Computed values

When the gas-phase ion-pair formation e⁻ + AlH3(NEtMe2) → AlH3⁻ + NEtMe2⁺ + e⁻ is calculated with CCSD(T)//ωB97X-D3(BJ) (remark: not checked against measurements), the reaction threshold energy from thermochemistry at 0 K is 8.70 eV.
When the gas-phase dissociative ionization e⁻ + In(dmp) → In + dmp⁺ (rearranged) + 2 e⁻ (dmp: 3-dimethylaminopropyl) is calculated with B2GP-PLYP-D3(BJ)//ωB97X-D3(BJ) (remark: not checked against measurements), the reaction threshold energy from thermochemistry at 0 K is 7.44 eV.
When the gas-phase dissociative ionization e⁻ + SiH2(vinyl) → SiH2 + C2H3⁺ + 2 e⁻ is calculated with ωB97M-V//ωB97X-D3(BJ) (remark: not checked against measurements), the reaction threshold energy from thermochemistry at 0 K is 11.54 eV.
When the PtF5 + F⁻ channel of DEA to gaseous PtF6 is calculated with ωB97M-V//ωB97X-D3(BJ) (remark: not checked against measurements; far from the other functionals), the reaction threshold energy from thermochemistry at 0 K is -1.43 eV.
When the gas-phase DEA channel Ir(CO)2(NO) + e⁻ → Ir(CO)(NO)⁻ + CO is calculated with CCSD(T)//ωB97X-D3(BJ) (remark: not checked against measurements; some of this molecule's thresholds have a large triples correction), the reaction threshold energy from thermochemistry at 0 K is 0.04 eV.
We ran r2SCAN-D4//ωB97X-D3(BJ) on the appearance of Ge⁺ from gas-phase GeF under electron impact (co-products: F + 2 e⁻) (remark: not checked against measurements) and found that its reaction threshold energy from thermochemistry at 0 K is 13.28 eV.
We ran ωB97M-V//ωB97X-D3(BJ) on Ge(NH2)3⁻ formation by electron attachment to gas-phase GeF(NH2)3 with loss of a neutral fluorine atom (remark: not checked against measurements) and found that its reaction threshold energy from thermochemistry at 0 K is 4.07 eV.
We ran ωB97M-V//ωB97X-D3(BJ) on the gas-phase ion-pair formation e⁻ + Mo(EtCp)(CO) → Mo(EtCp)⁻ + CO⁺ + e⁻ (remark: not checked against measurements) and found that its reaction threshold energy from thermochemistry at 0 K is 15.41 eV.
We ran PBE0-D3(BJ)//ωB97X-D3(BJ) on TaCl2(OH)⁻ formation by electron attachment to gas-phase TaCl3(OH) with loss of a neutral chlorine atom (remark: not checked against measurements) and found that its reaction threshold energy from thermochemistry at 0 K is 3.43 eV.
We ran PBE0-D3(BJ)//ωB97X-D3(BJ) on the gas-phase dissociative ionization e⁻ + BEt3 → BEt2⁺ + C2H5 + 2 e⁻ (remark: not checked against measurements) and found that its reaction threshold energy from thermochemistry at 0 K is 10.01 eV.
When the SbClBr + Cl⁻ channel of DEA to gaseous SbCl2Br is calculated with CCSD(T)//ωB97X-D3(BJ) (remark: not checked against measurements), the reaction threshold energy from thermochemistry at 0 K is -0.21 eV.
We ran ωB97M-V//ωB97X-D3(BJ) on the gas-phase ion-pair formation e⁻ + ZnCl(OMe) → ZnCl⁻ + OCH3⁺ (rearranged) + e⁻ (remark: not checked against measurements) and found that its reaction threshold energy from thermochemistry at 0 K is 8.44 eV.
When the gas-phase ion-pair formation e⁻ + Zn(allyl)Cl → ZnCl⁻ + allyl⁺ + e⁻ is calculated with B2GP-PLYP-D3(BJ)//ωB97X-D3(BJ) (remark: not checked against measurements), the reaction threshold energy from thermochemistry at 0 K is 8.35 eV.
We ran PBE0-D3(BJ)//ωB97X-D3(BJ) on the gas-phase dissociative ionization e⁻ + SnClI2 → SnI2⁺ (rearranged) + Cl + 2 e⁻ (remark: not checked against measurements) and found that its reaction threshold energy from thermochemistry at 0 K is 10.80 eV.
We ran r2SCAN-D4//ωB97X-D3(BJ) on the gas-phase dissociative ionization e⁻ + Ta(iPr)Cl4 → TaCl4 + iPr⁺ + 2 e⁻ (remark: not checked against measurements) and found that its reaction threshold energy from thermochemistry at 0 K is 9.38 eV.
When the gas-phase dissociative ionization e⁻ + GeMe3(NHtBu) → GeMe2(NHtBu)⁺ + CH3 + 2 e⁻ is calculated with PBE0-D3(BJ)//ωB97X-D3(BJ) (remark: not checked against measurements), the reaction threshold energy from thermochemistry at 0 K is 8.85 eV.
When the gas-phase dissociative ionization e⁻ + Si(OH)(OtBu) → Si(OH) + OtBu⁺ (rearranged) + 2 e⁻ is calculated with B2GP-PLYP-D3(BJ)//ωB97X-D3(BJ) (remark: not checked against measurements), the reaction threshold energy from thermochemistry at 0 K is 10.70 eV.
When the electron-induced dipolar dissociation of gaseous SO2Cl into Cl⁻ and SO2⁺ is calculated with ωB97M-V//ωB97X-D3(BJ) (remark: not checked against measurements), the reaction threshold energy from thermochemistry at 0 K is 9.21 eV.
We ran B2GP-PLYP-D3(BJ)//ωB97X-D3(BJ) on the electron-induced cleavage of a free Pt(CO)2(OH2) molecule into neutral Pt(CO)2, the H2O⁺ fragment ion and 2 outgoing electrons (remark: not checked against measurements) and found that its reaction threshold energy from thermochemistry at 0 K is 12.60 eV.
We ran ωB97M-V//ωB97X-D3(BJ) on the electron-induced loss of a singly charged oxygen cation from gas-phase OsO3F leaving neutral OsO2F and 2 free electrons (remark: not checked against measurements) and found that its reaction threshold energy from thermochemistry at 0 K is 17.33 eV.
When the gas-phase dissociative ionization e⁻ + WClBr4 → WBr4 + Cl⁺ + 2 e⁻ is calculated with B2GP-PLYP-D3(BJ)//ωB97X-D3(BJ) (remark: not checked against measurements), the reaction threshold energy from thermochemistry at 0 K is 15.71 eV.
When the gas-phase dissociative ionization e⁻ + Ru(allyl)2(CO) → Ru(allyl)2⁺ + CO + 2 e⁻ is calculated with r2SCAN-D4//ωB97X-D3(BJ) (remark: not checked against measurements), the reaction threshold energy from thermochemistry at 0 K is 8.75 eV.
We ran CCSD(T)//ωB97X-D3(BJ) on gas-phase dissociative attachment (e + SiH3(NiPr2) → NiPr2⁻ + SiH3) (remark: not checked against measurements) and found that its reaction threshold energy from thermochemistry at 0 K is 2.94 eV.
When the gas-phase dissociative electron attachment e⁻ + WO2Me2 → W(O)Me2 + O⁻ is calculated with r2SCAN-D4//ωB97X-D3(BJ) (remark: not checked against measurements; a ground state's spin is unsure), the reaction threshold energy from thermochemistry at 0 K is 6.44 eV.
We ran CCSD(T)//ωB97X-D3(BJ) on the gas-phase dissociative ionization e⁻ + YCl2(NHMe) → YCl(NHMe)⁺ + Cl + 2 e⁻ (remark: not checked against measurements) and found that its reaction threshold energy from thermochemistry at 0 K is 11.33 eV.
We ran PBE0-D3(BJ)//ωB97X-D3(BJ) on the gas-phase ion-pair formation e⁻ + SnCl4(OMe2) → SnCl4⁻ + Me2O⁺ + e⁻ (remark: not checked against measurements) and found that its reaction threshold energy from thermochemistry at 0 K is 7.42 eV.
When the electron-induced dipolar dissociation of gaseous GaCl2Br into Br⁻ and GaCl2⁺ is calculated with ωB97M-V//ωB97X-D3(BJ) (remark: not checked against measurements), the reaction threshold energy from thermochemistry at 0 K is 8.36 eV.
When the gas-phase dissociative electron attachment e⁻ + Rh(EtCp)(cod) → Rh(cod) + EtCp⁻ (cod: 1,5-cyclooctadiene) is calculated with PBE0-D3(BJ)//ωB97X-D3(BJ) (remark: not checked against measurements), the reaction threshold energy from thermochemistry at 0 K is 2.26 eV.
We ran B2GP-PLYP-D3(BJ)//ωB97X-D3(BJ) on the gas-phase dissociative ionization e⁻ + As(O)H2 → As(O)H⁺ (rearranged) + H + 2 e⁻ (remark: not checked against measurements) and found that its reaction threshold energy from thermochemistry at 0 K is 9.59 eV.
When the gas-phase dissociative electron attachment e⁻ + SiHClI → SiClI + H⁻ is calculated with r2SCAN-D4//ωB97X-D3(BJ) (remark: not checked against measurements), the reaction threshold energy from thermochemistry at 0 K is 1.57 eV.
When TiO⁺ formation from gas-phase TiOI (e⁻ + TiOI → TiO⁺ + I + 2e⁻) is calculated with PBE0-D3(BJ)//ωB97X-D3(BJ) (remark: not checked against measurements), the reaction threshold energy from thermochemistry at 0 K is 10.20 eV.
We ran PBE0-D3(BJ)//ωB97X-D3(BJ) on the gas-phase dissociative ionization e⁻ + AuCl2 → AuCl + Cl⁺ + 2 e⁻ (remark: not checked against measurements) and found that its reaction threshold energy from thermochemistry at 0 K is 15.63 eV.